{"compound": "InGaZnO₄ in the amorphous state", "system": "O atom (bonded to 1 Ga and 2 Zn; 3.73 Å from the defect) at interstitial H (charge +1; as a hydroxyl; nearest metals Ga at 2.4 Å, Zn at 2.6 Å, Ga at 2.6 Å, Ga at 3.1 Å and Zn at 3.1 Å)", "method": "r²SCAN", "remark": "such values missed their lab check; a learned potential made the glass", "C_Q (e²qQ/h) of ¹⁷O [MHz]": 4.65, "η (EFG)": 0.48}